Calculated properties

HSE06 run on quartz (SiO2) in P3221, no. 154, point defect Ga_Si, charge +1, spin 1, about C1 symmetry, nucleus: O with 2 Si at 1.59 to 1.64 Å, 2.56 Å from the atom with the most spin (remark: HSE06, which gave the structure, may spread the hole too far) finished: ¹⁷O A-tensor eigenvalue of smallest magnitude = 3.32 MHz, ¹⁷O HFC principal value A_ii (second largest in magnitude) = 3.49 MHz, largest-magnitude principal value of the ¹⁷O hyperfine tensor = -9.31 MHz, core-polarization contribution to the ¹⁷O isotropic hyperfine coupling constant = 3.43 MHz
HSE06 run on monoclinic HfO2 in P21/c, no. 14, point defect Ti_i, charge -1, spin 1/2, about C1 symmetry, nucleus: O with 1 Ti at 2.15 Å and 4 Hf at 2.15 to 2.27 Å, 2.15 Å from the atom with the most spin finished: ¹⁷O A-tensor eigenvalue of smallest magnitude = -8.48 MHz, ¹⁷O HFC principal value A_ii (second largest in magnitude) = -9.04 MHz, largest-magnitude principal value of the ¹⁷O hyperfine tensor = -10.5 MHz, core-polarization contribution to the ¹⁷O isotropic hyperfine coupling constant = -0.18 MHz